Calculated properties

Calculations on KPH (space group P1) (under uniaxial strain of +3% in the [100] direction, other dimensions fixed) with DFT (r2SCAN) (remark: doubtful: this method may have relaxed the cell to another structure than the given one) yield a directional harmonic mean hole mass ⟨1/mh*⟩⁻¹ of 2.140 mₑ, an E_strain of 1.267 meV per atom and a stress along the uniaxial loading direction (positive for tension) of 0.631 GPa.

Calculations on Rb2CaSnTe4 (space group I-42m) with AK13 (remark: doubtful) yield a directional harmonic mean hole mass ⟨1/mh*⟩⁻¹ of 1.366 mₑ.

Calculations on C6H6N2O2Te (space group P-1) (+2% biaxial strain parallel to (001), zero out-of-plane strain) with rVV10 yield a directional harmonic mean hole mass ⟨1/mh*⟩⁻¹ of 2.430 mₑ, an E_strain of 0.857 meV per atom and an average in-plane normal stress (+ tensile, − compressive) of 0.556 GPa.

With GLLB-SC, we obtain for Pb2Cd2SSe3 (space group Cm) (at 1.5 GPa) a directional harmonic mean hole mass ⟨1/mh*⟩⁻¹ of 0.516 mₑ.

With DFT-PBEsol, we obtain for NaAlSe2 (space group I-42d) (-1.6% strain applied along the [110] axis) a directional harmonic mean hole mass ⟨1/mh*⟩⁻¹ of 0.547 mₑ, an E_strain of 0.011 meV per atom and a stress along the uniaxial loading direction (positive for tension) of 0.002 GPa.

Calculations on marcasite ferrous disulfide (space group Pnnm) with DFT-PBEsol yield a directional harmonic mean hole mass ⟨1/mh*⟩⁻¹ of 0.791 mₑ.

Calculations on La2ScInO6 (space group P21/c) (external pressure of 9 GPa) with DFT (r2SCAN) (remark: doubtful) yield a directional harmonic mean hole mass ⟨1/mh*⟩⁻¹ of 1.250 mₑ.

Calculations on Ca3NbN3 (space group Cmcm) with DFT-PBEsol (remark: doubtful) yield a directional harmonic mean hole mass ⟨1/mh*⟩⁻¹ of 0.504 mₑ.

Calculations on C6H2B2Cl2Se4 (space group P-1) (-3% biaxial strain parallel to (001), zero out-of-plane strain) with r2SCAN+D3(BJ) (remark: doubtful) yield a directional harmonic mean hole mass ⟨1/mh*⟩⁻¹ of 2.241 mₑ.

Calculations on BaSbH (space group P1) ((010) in-plane biaxial strain of +3%) with DFT (r2SCAN) yield a directional harmonic mean hole mass ⟨1/mh*⟩⁻¹ of 0.593 mₑ.

Calculations on CdHfN2 (space group I41/amd) with DFT (LDA) yield a directional harmonic mean hole mass ⟨1/mh*⟩⁻¹ of 0.584 mₑ.

Calculations on tetragonal perovskite potassium metaniobate ((110) in-plane biaxial strain of +2%) with DFT (r2SCAN) (remark: doubtful) yield a directional harmonic mean hole mass ⟨1/mh*⟩⁻¹ of 1.523 mₑ.

With PBEsol+D3(BJ), we obtain for Li2MgCl4 (space group Cmmm) (at the lattice parameters of Li2MgBr4) a directional harmonic mean hole mass ⟨1/mh*⟩⁻¹ of 2.856 mₑ.

With DFT-PBEsol, we obtain for CdP2 (space group Pna21) a directional harmonic mean hole mass ⟨1/mh*⟩⁻¹ of 0.535 mₑ.

With SCAN+rVV10, we obtain for TaFeSb (space group P63mc) (remark: doubtful) a directional harmonic mean hole mass ⟨1/mh*⟩⁻¹ of 0.287 mₑ.

With DFT (r2SCAN), we obtain for SrTaNO2 (space group Pmc21) (+2% strain applied along the [010] axis) (remark: doubtful) a directional harmonic mean hole mass ⟨1/mh*⟩⁻¹ of 0.690 mₑ.

With TM, we obtain for C16H12N2O8PtS4 (space group P-1) (external pressure of 6 GPa) (remark: doubtful) a directional harmonic mean hole mass ⟨1/mh*⟩⁻¹ of 7.966 mₑ.

With DFT-PBEsol, we obtain for B6P5As (space group Cm) (shear strain of +3.38% between the [001] and [010] directions) a directional harmonic mean hole mass ⟨1/mh*⟩⁻¹ of 0.272 mₑ, an E_strain of 6.861 meV per atom and a σ_shear of 5.465 GPa.

Calculations on ordered In0.5Sc0.5N (space group P-3m1) (at the lattice parameters of GaScN2) with r2SCAN+rVV10 yield a directional harmonic mean hole mass ⟨1/mh*⟩⁻¹ of 0.864 mₑ, a Hill shear modulus of 43.91 GPa, an aggregate Young's modulus Y (VRH) of 125.3 GPa, a single-crystal elastic constant C11 of 333.0 GPa and a single-crystal elastic constant C12 of 329.7 GPa.

With BEEF-vdW, we obtain for carbon monoxide (space group Pnma) (external pressure of 2 GPa) (remark: doubtful) a directional harmonic mean hole mass ⟨1/mh*⟩⁻¹ of 4.838 mₑ.

With AK13, we obtain for C7H6N4Se3 (space group P-1) (at the lattice parameters of C7H6N4S3) a directional harmonic mean hole mass ⟨1/mh*⟩⁻¹ of 3.675 mₑ.

With HSE06+D3, we obtain for C8H6S2 (space group P21/c) (remark: doubtful) a directional harmonic mean hole mass ⟨1/mh*⟩⁻¹ of 4.966 mₑ.

Calculations on BaHOBr (space group P63mc) with DFT (r2SCAN) (remark: doubtful: two programs disagree under PBEsol) yield a directional harmonic mean hole mass ⟨1/mh*⟩⁻¹ of 1.998 mₑ.

Calculations on tetradecafluoropentacene (space group P21/c) ((010) in-plane biaxial strain of -2%) with rVV10 yield a directional harmonic mean hole mass ⟨1/mh*⟩⁻¹ of 2.574 mₑ, an E_strain of 0.908 meV per atom and an average in-plane normal stress (+ tensile, − compressive) of -0.679 GPa.